Calculated properties

formula	space group	case	method	remark	result
bare Au(111)	-	ordered monolayer of the alkyne C14H26 (R-C≡CH → RCC* + ½ H2, R = dodecyl)	BEEF-vdW on rev-vdW-DF2 geometries	not checked against measurements; without the herringbone reconstruction; a small difference, which magnifies errors	reaction energy per added molecule (on going from 3.92 to 4.58 per nm², negative if favourable) -0.2 eV; reaction energy per added molecule (on going from 4.58 to 5.49 per nm², negative if favourable) -0.4 eV
surface reaction SiH2I2* → SiHI2* + H* on silicon-terminated Mo3Si(110) precovered with 3.0 CO/nm²	-	1.35 nm² cell	rev-vdW-DF2	not checked against measurements; it may split as it lands	reaction energy (each species adsorbed separately) -0.32 eV
HfO2:Na (6.25 cat%) in the monoclinic P21/c phase with compensating V_O on 4.69% of sites	-	stress-free, one quasi-random Hf30Na2O61 cell	DFT (PBEsol)	not checked against measurements	energy relative to the polar Pca21 phase -47.5 meV per formula unit
theta-Al2O3	-	H_i defect, net spin 1 μB at charge 0 and 0 μB at charge -1	r2SCAN meta-GGA	one charge is never the lowest (negative U); such energies were too low in their lab check	vertical emission energy if radiative (electron capture at charge 0) 0.39 eV; vertical photoionization energy (electron release from charge -1) 5.01 eV; vertical emission energy if radiative (hole capture at charge -1) 0.56 eV; vertical photoionization energy (hole release from charge 0) 5.18 eV
anatase TiO2 supercell of 16 formula units with 1 Lu and 1 Ta substituting for Ti	-	lowest arrangement found, stress-free, space group Pm	r2SCAN+rVV10	not checked against measurements; 4f levels left out	calculated band gap 2.5 eV
bare bixbyite Y2O3(111)	-	O atom (in C2H5O; bonded to C, and to 2 Y of the surface) of reacted EtOH (split into C2H5O (on Y) and H (on O)), coverage 0.52 per nm²	r2SCAN+rVV10	other products may be lower	bond length O-C 1.41 Å; shortest bond length O-Y (to the surface) 2.40 Å; longest bond length O-Y (to the surface) 2.43 Å; height above the adsorbate-free surface's top heavy atom 0.4 Å
amorphous InGaZnO4 cooled from the melt at 3 K/ps	-	Zn atom (bonded to 5 O; 2.98 Å from the defect) at interstitial H (charge +1; as a hydroxyl; nearest metals In at 2.6 Å, In at 2.6 Å, In at 2.6 Å, Zn at 2.7 Å and Zn at 3.0 Å)	HSE06 on r2SCAN geometries	such values missed their lab check; a learned potential made the glass	quadrupole coupling C_Q of ⁶⁷Zn 11.7 MHz
V_O + 2 F near the a-La2O3/a-HfO2 interface	-	0.5 Å into the amorphous HfO2 from interface 1	HISS	one site in one model; a lower structure may be missing; includes a wider rearrangement of the stack; its depth differs with its charge; not checked against measurements	binding energy (positive if bound) relative to 2 free F atoms (charge +2 before and after) 8.65 eV; binding energy (positive if bound) relative to 2 free F atoms (Fermi level at the VBM of amorphous La2O3) 10.65 eV
clean Ni(111)	-	Mo atom (in ClMoO2; bonded to 2 O and Cl, and to Ni of the surface) of the adsorbed product of the step MoO2Cl2 → MoO2Cl* + Cl*, coverage 1.20 per nm²	r2SCAN+rVV10	the product may have lower forms	shortest bond length Mo-O 1.75 Å; longest bond length Mo-O 1.76 Å; bond length Mo-Cl 2.27 Å; bond length Mo-Ni (to the surface) 2.32 Å; height above the adsorbate-free surface's top heavy atom 2.1 Å
Zn_Hf near the a-HfO2/a-InGa3Zn2O8 interface	-	5.6 Å into the amorphous HfO2 from interface 2, at a site bonded to 7 O	HSE06 hybrid DFT	one site in one model	net spin moment (charge state +1) 1 μB; length of the Zn atom's shortest bond, to O (charge state +1) 1.954 Å; intrinsic atomic orbital (IAO) charge of the Zn atom (charge state +1) 1.54 e; largest Hirshfeld spin of one atom, on O (charge state +1) 0.51 μB
ScF3(100) at its fivefold site	-	ligand transfer F* + AlCl(CH3)2 → CH3* + AlFCl(CH3), which hands CH3 to a top Sc atom (originally bonded to 5 F; already with 2 CH3 in place of as many F), 1.62 nm² cell	HSE06-D3(BJ)//r2SCAN+rVV10	r2SCAN+rVV10 missed its lab check on barriers; a lower path may exist; other bonds change too; the product has a lower form	overall barrier (largest rise from any state to a later one, desorption included) 3.91 eV
diamond (C)	-	nearest-neighbor N_C–Al_C pair, charge +1, spin 1/2, about Cs symmetry	r2SCAN on HSE06 geometries	probably depends on the cell's size	net spin on all the Al atoms 0.04 electrons; net spin on all the C atoms 0.96 electrons; net spin on all the N atoms 0.00 electrons
H_i near the a-Al2O3/a-SiO2 interface	-	3.0 Å into the amorphous Al2O3 from interface 1, bonded to 1 O at charge +1, bonded to 2 Al at charge -1	r2SCAN meta-GGA	one site in one model; its depth differs with its charge; the same calculation in HSE06 missed its lab check	transition level above valence band of amorphous Al2O3 (+1/-1) 2.85 eV
a-SiO2 between two Ru(0001) contacts (1.1 extra O/nm²)	-	Si atom (bonded to 3 O at 1.61 to 1.67 Å and 1 Si at 2.51 Å; 1.2 Å from the defect's centre; 3.5 Å into the amorphous SiO2 from the electrode's outer plane) at an O vacancy (3.8 Å into the amorphous SiO2 from the electrode's outer plane) in a stack	LAK ΔSCF on r2SCAN geometries	atoms' shifts narrowly missed their lab check; one small model of the interface; the frozen core made Si's shifts 12% too large in test molecules	core-level Si 2p binding-energy shift (relative to the same atom without the defect) -0.90 eV
clean Al(111)	-	reaction Cl* + SiH3* → SiH3Cl (ligand's removal by a reducing agent's fragment; following SiH3Cl → SiH3* + Cl*; the grafted Si is bonded to one Al of the surface), 1.10 nm² cell	r2SCAN+rVV10	-	zero-point correction to the activation barrier -0.01 eV; zero-point correction to the reaction energy (to the separated products) 0.04 eV
(0001) face of AlN with three quarters of its outermost aluminum atoms bound to OH and the remainder to H2O	-	C atom (in C2H8N, which has no bond to the surface; bonded to 3 H and N; one of 2 alike) of reacted HNMe2 (turned into C2H8N (with H from the slab, with no bond to the surface)), coverage 1.00 per nm²	r2SCAN+rVV10	the slab has an unscreened polarization field; the surface is metastable, as it has a lower form; other products may be lower	bond length C-H 1.09 Å; bond length C-N 1.47 Å; height above the adsorbate-free surface's top heavy atom 2.6 Å
solid C4ClF10Sb (SMILES FC(F)(F)[C](F)(F)[Sb]([Cl])[C](F)(F)C(F)(F)F)	-	molecular crystal, space group P21/c, 4 formula units per primitive cell	r2SCAN+rVV10//rev-vdW-DF2	the same calculation in rev-vdW-DF2 missed its lab check on differences between like compounds; melting and decomposition are ignored; the crystal's bond lengths may be wrong, to judge by measurements	log10 of the vapor pressure in Pa (-50 °C) -3.4; log10 of the vapor pressure in Pa (0 °C) 0.3; log10 of the vapor pressure in Pa (25 °C) 1.7; log10 of the vapor pressure in Pa (50 °C) 2.8; sublimation temperature at a vapor pressure of 1 Torr 307 K
amorphous indium-zinc oxide (1:3 In:Zn)	-	Zn atom (bonded to 5 O; to 4 O without the defect; 2.54 Å from the defect) at an O vacancy holding two H (charge +2; as one H on metal and a hydroxyl; the missing O was bonded to 3 In and 1 Zn; nearest metals Zn at 1.7 Å, In at 2.0 Å, In at 2.6 Å, In at 3.0 Å and In at 3.6 Å)	r2SCAN meta-GGA	such values missed their lab check; a learned potential made the glass	quadrupole coupling C_Q of ⁶⁷Zn -29.3 MHz; field-gradient asymmetry η 0.56
α-quartz SiO2	P3221	S on O's site next to S on O's site, charge +1, spin 1/2, about C2 symmetry, nucleus: S with 2 Si at 2.13 to 2.15 Å, part of the defect and with the most spin, mean of 2 alike	DD-PBE0 on HSE06 geometries	-	quadrupole coupling eQVzz/h of ³³S 15.8 MHz; net spin on the atom (in its Voronoi cell) 0.450 electrons
amorphous InGaZnO_x (In/Ga/Zn molar ratio 3/1/1)	-	O atom (bonded to 3 In and 1 Zn; 3.96 Å from the defect) at an O vacancy holding one H (charge -1; as H on metal; the missing O was bonded to 2 In and 1 Ga; nearest metals In at 2.0 Å, Ga at 2.2 Å, In at 2.3 Å, In at 3.4 Å and Ga at 3.6 Å)	LAK on r2SCAN geometries	such values missed their lab check; a learned potential made the glass; metals trap two of the electrons, and in HSE06 such forms are almost never as stable as charge +1; the sign means little, as η is near 1	quadrupole coupling C_Q of ¹⁷O -2.26 MHz
gaseous MoCl5(NCO)	-	name: pentachloro(isocyanato)molybdenum	binary-encounter-Bethe (BEB) theory on G0W0 levels//ωB97X-D3(BJ)	not checked against measurements	total electron-impact ionization cross section at 100 eV 25.8 Å²; total electron-impact ionization cross section at 200 eV 20.3 Å²; total electron-impact ionization cross section at 500 eV 11.9 Å²; total electron-impact ionization cross section at 1000 eV 7.17 Å²
the third transition state in the aqueous cleavage of the Si-N bond of Si(NHSiH3)F2-NHSiH3 (a cluster model of silicon nitride) by HF2⁻ with NH4⁺	-	3 further explicit waters, etchant at 1 mol/L, its parts already together, associative path; at this point: Si-F forms	B3LYP-D4/C-PCM	-	Si-N distance (bond to the leaving group) 1.727 Å; magnitude of the imaginary frequency 102 cm-1; Si-F distance (forming bond) 2.620 Å; angle between the forming bond and the bond to the leaving group 86 degrees
cyclo[CH(SiH)CHCHCHCH] adsorbate on the Si/Ti-terminated (131) surface of C54-phase TiSi2 (axis setting a < b < c)	-	-	optB88-vdW//rev-vdW-DF2	the same calculation in rev-vdW-DF2 missed its lab check; some starts fell apart, so it may be short-lived	formation energy (against SiH4(g), CH4(g) and H2(g)) 3.98 eV
bare Mo(110)	-	band of the C-H stretch of CH bonded to two C, Mo and Pt (mixed with the C-H stretch of CH bonded to two C and three Mo; one mode per cell) at the reacting site after the step Pt(MeCp)Me3 → Pt(MeCp)Me2* + Me*, 1.1 nm² cell	rev-vdW-DF2	other bonds also changed, which the equation doesn't show; the product may have lower forms	mean length of the stretching bonds 1.104 Å